Simulation summary

When MgZn2WO6 (#146) is calculated with PET-OMat-S (machine-learned potential), the lowest ω_opt(Γ) (< 0 if imaginary) is 52.39 1/cm. We ran GFN1-xTB (tight binding) on ordered AlP0.4As0.6 (#119) and found that its lowest ω_opt(Γ) (< 0 if imaginary) is 54.03 1/cm. When SrCu3O4 (#65) (uniaxial strain ε = -0.5% along [010]) is calculated with r²SCAN, the lowest ω_opt(Γ) (< 0 if imaginary) is 122.5 1/cm. When CsKSe (#166) is calculated with r²SCAN, the lowest ω_opt(Γ) (< 0 if imaginary) is 38.63 1/cm, the average electronic part of the relative permittivity is 3.227, the long-wavelength refractive index n_∞ averaged over polarisation directions is 1.796 and the birefringence Δn (n_e − n_o) is -0.018. When La2CP3 (#44) is calculated with GGA-PBEsol, the lowest ω_opt(Γ) (< 0 if imaginary) is -246.1 1/cm. We ran r²SCAN on ordered Rb1.5K0.5Se (#115) and found that its lowest ω_opt(Γ) (< 0 if imaginary) is 52.63 1/cm, its isotropic average of the lattice thermal conductivity tensor at room temperature is 1.401 W/mK, its 300 K lattice thermal conductivity (LTC) transverse to the c axis is 1.435 W/mK, its c-axis κ_lat at room temperature is 1.331 W/mK and its Tr(κ_L)/3 at room temperature with zero isotopic mass variance is 1.405 W/mK. When CsIrSe2 (#160) is calculated with GGA-PBEsol, the lowest ω_opt(Γ) (< 0 if imaginary) is 62.66 1/cm. When Y2PtNi (P4/mmm) is calculated with HSE, the lowest ω_opt(Γ) (< 0 if imaginary) is 83.89 1/cm. When tin carbide (#160) is calculated with r²SCAN, the lowest ω_opt(Γ) (< 0 if imaginary) is 51.54 1/cm. When BiP3S2Te4 (#160) is calculated with rVV10, the lowest ω_opt(Γ) (< 0 if imaginary) is -154.0 1/cm. We ran MACE-MPA-0+D3(BJ) (machine-learned potential) on Sb4Se4TeS (#10) and found that its lowest ω_opt(Γ) (< 0 if imaginary) is 44.49 1/cm. We ran r²SCAN on CuMn2SnO6 (#146) and found that its lowest ω_opt(Γ) (< 0 if imaginary) is -753.2 1/cm. We ran HSE on Hf2InN (#194) (+1% equibiaxial strain in (11-20)) and found that its lowest ω_opt(Γ) (< 0 if imaginary) is 49.56 1/cm. We ran r²SCAN on Na3AuSe2 (#167) and found that its lowest ω_opt(Γ) (< 0 if imaginary) is 50.60 1/cm, its average electronic part of the relative permittivity is 4.420, its long-wavelength refractive index n_∞ averaged over polarisation directions is 2.102 and its birefringence Δn (n_e − n_o) is 0.487. When NaYW2O8 (#82) is calculated with r²SCAN, the lowest ω_opt(Γ) (< 0 if imaginary) is 84.26 1/cm. We ran GGA-PBEsol on LiIrSe2 (#166) (remark: doubtful: two programs disagree under PBEsol) and found that its lowest ω_opt(Γ) (< 0 if imaginary) is 102.8 1/cm. We ran PET-MAD-S 1.6 (machine-learned potential) on Cd7Se5Te2 (#166) and found that its lowest ω_opt(Γ) (< 0 if imaginary) is 27.63 1/cm. We ran GGA-PBEsol on BaZrSi2O7 (#5) (in the SrZrSi2O7 lattice) and found that its lowest ω_opt(Γ) (< 0 if imaginary) is -27.18 1/cm, its average electronic part of the relative permittivity is 3.584 and its long-wavelength refractive index n_∞ averaged over polarisation directions is 1.893. When V2Nb3N5 (#187) is calculated with PET-OMat-S (machine-learned potential), the lowest ω_opt(Γ) (< 0 if imaginary) is 112.8 1/cm. When ordered Mg0.25Hg0.75Te (#115) is calculated with N12, the lowest ω_opt(Γ) (< 0 if imaginary) is 21.43 1/cm. We ran PET-OMat-S (machine-learned potential) on Ba2PI (#164) and found that its lowest ω_opt(Γ) (< 0 if imaginary) is 40.75 1/cm, its isotropic average of the lattice thermal conductivity tensor at room temperature is 1.101 W/mK, its 300 K lattice thermal conductivity (LTC) transverse to the c axis is 1.328 W/mK, its c-axis κ_lat at room temperature is 0.648 W/mK and its Tr(κ_L)/3 at room temperature with zero isotopic mass variance is 1.103 W/mK. When Ca3Se2Te (P-3m1) (at 3 GPa) is calculated with PET-OMAD-S (machine-learned potential), the lowest ω_opt(Γ) (< 0 if imaginary) is 92.27 1/cm, the isotropic average of the lattice thermal conductivity tensor at room temperature is 9.063 W/mK, the 300 K lattice thermal conductivity (LTC) transverse to the c axis is 8.978 W/mK, the c-axis κ_lat at room temperature is 9.231 W/mK and the Tr(κ_L)/3 at room temperature with zero isotopic mass variance is 9.508 W/mK. When TiRu2CN2 (Cm) is calculated with GGA-PBEsol, the lowest ω_opt(Γ) (< 0 if imaginary) is 84.47 1/cm. When Y2CuAl (P4/mmm) is calculated with PET-OMAD-S (machine-learned potential), the lowest ω_opt(Γ) (< 0 if imaginary) is 107.9 1/cm.